Simulation summary

crystal, symmetry, case, method, result
Zr2Co21B6, Fm-3m, "neutral Co vacancy, site 32f at 0.39 0.39 0.39, Co-rich", r2SCAN, formation energy 1.11 eV
PuBrCl, "P3m1, No. 156", -, r2SCAN+rVV10, layer net moment 6 μB per formula unit; layer thickness between outermost nuclei 3.67 Å; layer strain when freed 0.0 %; layer spacing in the crystal 6.66 Å; shortest contact between layers 3.73 Å
Sc2VIr5B2, "P4/mbm, No. 127", "(100) face, Sc termination above Ir", r2SCAN, work function 4.37 eV
LaIr3, "R-3m, No. 166", "(0001) face, a half-occupied layer of Ir termination above La", r2SCAN, outer atoms move out from slab middle (Ir) -0.15 Å